orthorhombic MoRh<sub>2</sub> (Pnma) was studied in BEEF-vdW, where its DOS near E<sub>F</sub> (about ±0.4 eV) equals 0.720 states/eV per atom.

The (100) surface of Co3Pd (I4/mmm) (3.6 Å film) was studied in PBEsol, where its DOS near E<sub>F</sub> (about ±0.2 eV) equals 1.219 states/eV per atom, its DOS spin polarization near E<sub>F</sub> equals -71.90 % and its maximum atom-resolved spin moment equals 1.950 μB.

Zr substituting for V in NaAgV2O4F4 (P2/c) (1 in 8) was studied in PBE0 (remark: doubtful), where its calculated maximum bandgap in the neighbourhood of the Fermi energy equals 2.106 eV.

a monoclinic Au<sub>8</sub>In(100) slab (C2/m) (4.3 Å film) was studied in r²SCAN, where its work function φ equals 5.06 eV.

Within SevenNet-l3i5 (machine-learned potential), orthorhombic Co<sub>2</sub>HfSi<sub>2</sub> (Fmmm) is found to have a volume of 13.4 Å3/atom.

A neutral Ag vacancy (site 1 of 2) in AgH2SO5 (P-1) (36-atom cell) was studied in PBEsol, where its calculated energy separation between the highest filled and lowest empty states equals 0.124 eV.

CuAg3Zn2Si2Te8 (C2) was studied in HSE06 (remark: doubtful: it includes the strain energy of another functional's geometry), where its formation energy referenced to the I-42m phases of Cu<sub>2</sub>ZnSiTe<sub>4</sub> and Ag<sub>2</sub>ZnSiTe<sub>4</sub> equals 5.330 meV/atom.

monoclinic CsRbAgSb (P2<sub>1</sub>/m) was studied in r²SCAN, where its calculated maximum bandgap in the neighbourhood of the Fermi energy equals 1.428 eV and its calculated energy separation between the highest filled and lowest empty states equals 1.428 eV.

TaSi2 (P3112) was studied in LDA, where its DOS near E<sub>F</sub> (about ±0.4 eV) equals 0.298 states/eV per atom.

Within HSE06, a (010)-oriented slab of LaIrAl (about 8 Å thick (on the ordered crystal's own axes)) is found to have a DOS near E<sub>F</sub> (about ±0.2 eV) of 0.508 states/eV per atom.

Within HSE06, a tellurium-on-sulfur substitution (TeS) in orthorhombic Zn<sub>4</sub>SSe<sub>3</sub> (Amm2) (25% Te) is found to have a length of lattice vector a of 4.014 angstrom, a lattice parameter b of 8.033 angstrom, a c-axis lattice parameter of 11.34 angstrom, an average distance from the dopant site to its 4 nearest neighbors of 2.612 angstrom and a change in average atomic volume of 2.353 %.

Within PET-OMat-S (machine-learned potential), a neutral palladium-on-copper antisite defect (PdCu) in tetragonal NbPd<sub>6</sub>Cu (P4/mmm) (32-atom cell, from the pure elements) is found to have a defect formation enthalpy ΔH<sub>f</sub> of 0.20 eV.

Within HISS, a neutral oxygen vacancy (VO) (1-fold site) in a sheet of CoTeMoO<sub>6</sub> (36-atom cell) (remark: not the ground state) is found to have a calculated maximum bandgap in the neighbourhood of the Fermi energy of 2.239 eV, a calculated energy separation between the highest filled and lowest empty states of 2.239 eV, a M<sub>tot</sub> per cell of 12 μB and a maximum atom-resolved spin moment of 2.715 μB.

orthorhombic LaZn<sub>2</sub>In (Pmma) was studied in r²SCAN, where its DOS near E<sub>F</sub> (about ±0.4 eV) equals 0.413 states/eV per atom.

Within HSE06, Zn substituting for Tl in PdAgTl2Cl6 (Fm-3m) (1 in 8) is found to have a ΔE<sub>sub</sub> of 2.96 eV.

Within PBEsol, La3NdS4F4 (I4mm) is found to have a calculated density of 5.843 g cm⁻³, a mean nearest-neighbour distance of 2.653 angstrom, a length of lattice vector a of 5.622 angstrom, a c-axis lattice parameter of 13.76 angstrom, a mean separation ⟨d⟩ between neodymium and its 4 closest neighbors of 2.552 angstrom and a mean separation ⟨d⟩ between lanthanum and its 4 closest neighbors of 2.539 angstrom.

Within rev-vdW-DF2, a tetragonal ScPtAg(100) slab (P4/nmm) (8.7 Å film) is found to have a work function φ of 4.03 eV.

an orthorhombic TiCo<sub>2</sub>Al(100) slab (Imm2) (9.2 Å film) was studied in PET-OMat-S (machine-learned potential), where its specific surface energy equals 2.34 J/m^2.

An iron-on-silicon substitution (FeSi) in CaZnSi<sub>2</sub>O<sub>6</sub> clinopyroxene (1 in 8) was studied in RS-DDH (remark: doubtful), where its calculated maximum bandgap in the neighbourhood of the Fermi energy equals 3.479 eV.

Within optB88-vdW, orthorhombic TaMoSe<sub>3</sub>Te (Pmm2) (remark: doubtful: the cell's symmetry or starting geometry may have kept it from a lower structure) is found to have a DOS near E<sub>F</sub> (about ±0.4 eV) of 0.640 states/eV per atom.

monoclinic Hf<sub>2</sub>NiGeSi (C2/m) was studied in PBEsol, where its ΔH<sub>f</sub> equals -0.87 eV/atom.

Within HSE06, a neutral palladium-on-indium antisite defect (PdIn) in trigonal Mg<sub>3</sub>Pd<sub>4</sub>In<sub>2</sub> (P-3m1) (36-atom cell) is found to have a DOS near E<sub>F</sub> (about ±0.4 eV) of 0.300 states/eV per atom.

Within r²SCAN, a mercury-on-aluminum substitution (HgAl) (4-fold site) in hexagonal Ba<sub>4</sub>CaInAl<sub>5</sub> (P-6m2) (1 in 20) is found to have a ΔE<sub>sub</sub> of -0.11 eV.

Within r²SCAN, a neutral aluminum vacancy (VAl) (site 2 of 3) in trigonal Ni<sub>2</sub>AgAl<sub>3</sub> (P3m1) (24-atom cell) is found to have a DOS near E<sub>F</sub> (about ±0.4 eV) of 0.528 states/eV per atom.

Ga substituting for In in AuIn2 (Fm-3m) (1 in 16) was studied in HSE06 (remark: doubtful), where its DOS near E<sub>F</sub> (about ±0.4 eV) equals 0.277 states/eV per atom.

The (11-20) surface of BaCaAu2As2 (P-3m1) (6.7 Å film) was studied in HSEsol+SOC (remark: doubtful: it includes the strain energy of another functional's geometry), where its specific surface energy equals 0.92 J/m^2.

Within r²SCAN, triclinic Ca<sub>2</sub>Ni (P-1) is found to have a calculated bandgap energy of 0.00 eV.

Within PBEsol, ilmenite-type zinc metagermanate (R-3) is found to have a volume of 9.9 Å3/atom.

rhombohedral Zr<sub>3</sub>VTe<sub>8</sub> (R-3m) was studied in LDA, where its DOS near E<sub>F</sub> (about ±0.4 eV) equals 0.506 states/eV per atom, its DOS spin polarization near E<sub>F</sub> equals 40.67 % and its maximum atom-resolved spin moment equals 1.681 μB.

Within HISS, a monoclinic AgCu<sub>9</sub>(010) slab (C2/m) (3.6 Å film) is found to have a DOS near E<sub>F</sub> (about ±0.2 eV) of 0.262 states/eV per atom.

YNiCuSi2 (I-4m2) was studied in LDA, where its DOS near E<sub>F</sub> (about ±0.4 eV) equals 0.414 states/eV per atom.

Within r²SCAN, a monoclinic Y<sub>3</sub>Ge<sub>2</sub>Si<sub>2</sub>(001) slab (C2/m) (20.0 Å film) is found to have a calculated bandgap energy of 0.00 eV.